crystal & system & method & remark & shortest Si–Si bond [angstrom] & longest Si-Si bond distance [angstrom] & Si–Si bond length to the adsorbate [angstrom] \\
\hline
Si(100)-(2×1), with one H on each dimer atom & surface Si atom (bonded to 3 Si, and to Si of the adsorbate; level with the adsorbate-free surface's top heavy atom) beside the adsorbed product of the step Si-H* + Si2Cl6 → Si-Si(SiCl3)Cl2* + HCl (SiCl3 = trichlorosilyl), coverage 0.85 per nm² & r²SCAN+rVV10 & the product may have lower forms & 2.36 & 2.42 & 2.35 \\